Calculated properties

r2SCAN+rVV10 run on a free-standing (101) film of 8 cation layers cut from polar orthorhombic (Pca21) Hf0.5Zr0.5O2, polar axis c, Hf and Zr in alternate planes, 1×2 cell, with 3 × (OH⁻ added on the positive face and H⁺ added on the negative face) per 74 Å² cell (remark: not checked against measurements) finished: relative energy of the parent bulk polymorph, referenced to bulk monoclinic P21/c = 38.7 meV per cation
r2SCAN+rVV10//rev-vdW-DF2 run on surface reaction RhH(CO)2(ads) + H(ads) → Rh(CO)2(ads) + H2(ads) on Rh(111) (remark: the same calculation in rev-vdW-DF2 missed its lab check; the barrier may be too low, as DFT didn't follow the whole path; the slab's lower magnetic state isn't used) finished: ΔE‡ from the separately adsorbed reactants = 1.36 eV
transition-state theory on rev-vdW-DF2//r2SCAN+rVV10 (no better than guessing on published processes) run on bare NiSi(010), in the setting Pnma, whose b is the shortest axis versus amorphous SiO2 with 4.1 OH per nm², initial uptake of tricarbonyl(trimethylenemethane)ruthenium after the inhibitor aniline (100 Pa; a layer with a one-molecule gap in each cell wherever it stays), precursor pressure at the surface 10 Pa (remark: this method missed its lab check on sticking probabilities; first steps on ideal surfaces, not a film's selectivity; one patch of a glass that a learned potential made; the reference surface relaxed to a lower form; the slab has a lower form; this approach missed its lab check on selectivity; uptake on NiSi(010) is rough) finished: lg of the uptake rate on NiSi(010) relative to that on SiO2, at 150 °C = -0.5
ωB97M-V/SMD//B3LYP-D4 with no outer waters run on monoanion [WO2(C6H6O7)(OH)]⁻ in water solution, distorted octahedral, singlet, ligand bound by 1 alcohol O and 2 carboxyl O, protonated at carboxyl O ×2; ligand, in any protonation state: citrate finished: HOMO energy = -10.041 eV, LUMO energy (may be a diffuse state) = 0.829 eV, continuum-model energy of solvation = -310.5 kJ/mol, total dipole moment (COM origin) = 14.50 D
r²SCAN run on NbAs (I41md), freestanding 0.59-nm-thick (001)-oriented thin film, 4 atomic layers thick, inequivalent surfaces, Nb termination on top, T = 300 K, current ∥ the more conductive in-plane ⟨100⟩ axis (remark: not checked against measurements; magnetic here, unlike the bulk, perhaps spuriously) finished: width-normalized ballistic conductance at ΔEF = -0.2 eV = 4.32 G₀/nm, width-normalized ballistic conductance at ΔEF = -0.1 eV = 3.27 G₀/nm, width-normalized ballistic conductance at ΔEF = +0.1 eV = 2.64 G₀/nm, width-normalized ballistic conductance at ΔEF = +0.2 eV = 2.94 G₀/nm
HSE06+rVV10 on r2SCAN+rVV10 geometries run on single Y atom on freestanding pristine monolayer 1H-MoSe2 (remark: not checked against measurements; assumes that the spin changes freely) finished: Eb for penetration through the sheet, from the landing site = 1.16 eV
DLPNO-CCSD(T)/CBS//B3LYP-D4 plus ωB97M-V/SMD solvation run on wet-etch step in which HCl in water breaks the Si-O bond of the SiO2 cluster model Si(OSiH3)F2-OSiH3, 3 more waters included explicitly, 1 mol dm⁻³ etchant with its components already associated, proceeds associatively (remark: this method missed its lab check) finished: Gibbs free energy change from the separated reactants to the product complex at 25 °C = 74.9 kJ/mol
scalar-relativistic ωB97M-V run on Ni–Ni pair (neutral atoms, isolated), lowest state found, referenced to the free atoms (remark: not checked against measurements) finished: E_int at R = 0.25 Å = 8302.1 eV, E_int at R = 0.3 Å = 5370.1 eV, E_int at R = 0.35 Å = 3669.2 eV, E_int at R = 0.4 Å = 2524.9 eV, E_int at R = 0.45 Å = 1722.6 eV, E_int at R = 0.5 Å = 1200.8 eV
RPBE//rev-vdW-DF2 run on surface-bound SiFCH3 on silicon-terminated CoSi2(111) (remark: the same calculation in rev-vdW-DF2 missed its lab check) finished: reaction energy of formation from gaseous CH4, SiH4, HF and H2 = -1.09 eV
r2SCAN-D4/SMD//B3LYP-D4 run on reaction HF + SiH2(OH)(PH2) → SiH2F(OH) + PH3 in aqueous solution, 1 mol dm⁻³ in pure water, undissociated forms, no explicit solvent (remark: checked against only a few measurements; the continuum hydrates HF too weakly) finished: reaction Gibbs energy ΔrG at 25 °C = -118.5 kJ/mol
binary-encounter-Bethe (BEB) theory on Hartree-Fock orbitals with an ωB97M-V threshold run on gaseous HfCp, name: (cyclopentadienyl)hafnium (remark: not checked against measurements; its ionization threshold is unsure; Hartree-Fock's electronic state may differ from DFT's) finished: σ_max (total electron-impact ionization) = 16.7 Å², energy of the electron-impact ionisation cross-section maximum = 62 eV
LAK on r2SCAN geometries run on amorphous In-Ga-Zn oxide (In:Ga:Zn = 10:1:1), In atom (bonded to 6 O; to 5 O without the defect; 2.84 Å from the defect) at interstitial H (charge -1; as a hydroxyl; nearest metals In at 2.5 Å, In at 2.8 Å, In at 2.8 Å, Ga at 2.8 Å and Zn at 2.9 Å) (remark: such values missed their lab check, which had only other elements; a learned potential made the glass; it may ionize in a larger cell; metals trap two of the electrons, and in HSE06 such forms are almost never as stable as charge +1; includes a lasting rearrangement of the glass) finished: ¹¹⁵In quadrupolar coupling constant C_Q = -98 MHz
r2SCAN ΔSCF on r2SCAN+rVV10 geometries run on SiO2(101) (α-cristobalite, single SiOH: 4.9 nm⁻²), Al atom (in C2H8AlHfO3; bonded to 2 O and 2 C) of the adsorbed product of the step Hf-O-H* + AlMe3 → Hf-O-AlMe2* + CH4 (earlier: HfCl4 binds at O-H and loses Cl as HCl, then H2O replaces the grafted group's Cl with OH, releasing HCl (three times)), surface coverage 0.61 nm⁻² (remark: its lab check passed, but had no case like this; its calibration, in a metal, may not carry over; the product may have lower forms) finished: binding energy Eb of the aluminum 2p3/2 level with respect to the vacuum level of the surface without adsorbates (calibrated to one measured line) = 78.83 eV
r2SCAN+rVV10 run on a shorted capacitor of wurtzite AlN (0001) between Ni-ended NiSi2(001) electrodes, 8 cation planes thick, fluorite-type NiSi2 strained to fit the film, abrupt single-domain model, at the interface that the polarization points toward (remark: not checked against measurements; an electrode reconstructed) finished: vertical distance between the outermost film cations and the electrode's surface plane = 1.77 Å, out-of-plane buckling of the electrode's atomic layer adjacent to the film = 0.37 Å, areal charge density σ of the nearer electrode half from Bader analysis = -5.22 e/nm², Bader atomic charge averaged over the film's outermost N atoms = -2.36 e, maximum N–cation rumpling at the film's termination (positive for N outward) = -0.55 Å
r²SCAN run on bcc Ta, interstitial H diffusion, path: the lowest for long-range travel (remark: the same calculation in PBEsol missed its lab check) finished: migration volume ΔVm = ∂Em/∂P = 0.1 Å³, strain derivative of the migration barrier for biaxial strain in the (110) plane (tensile positive), minimum over orientations = -35 meV/%, strain derivative of the migration barrier for biaxial strain in the (110) plane (tensile positive), maximum over orientations = 6 meV/%, lower limit over orientations of the slope of hopping barrier versus tensile strain, uniaxial loading along [100] = -19 meV/%, highest change in migration barrier per unit tensile strain over all orientations, uniaxial stress along [100] = 9 meV/%
ωB97M-V/SMD//B3LYP-D4 run on the second intermediate in the aqueous cleavage of the Ge-H bond of Ge(OH)3-H by OH⁻, 3 further explicit waters, etchant at 1 mol/L, associative path; at this point: with the bond broken and a new group on the center finished: intrinsic atomic orbital (IAO) charge on the Ge center = 1.77 e, q_IAO(leaving H) = -0.53 e